DFT results

Within r²SCAN on HSE06 geometries, Ag in an interstitial position in low quartz (silicon(IV) oxide) (charge +2, spin 1/2, about C2 symmetry, nucleus: O with 2 Si at 1.69 Å and 1 Ag at 2.06 Å, 2.06 Å from the atom with the most spin, mean of 2 alike) (remark: in a test radical the isotropic part was over 25% off the all-electron value) is found to have an isotropic ¹⁷O hyperfine coupling a of -42.0 MHz and an axial ¹⁷O hyperfine coupling b (A∥ = a + 2b) of -22.6 MHz.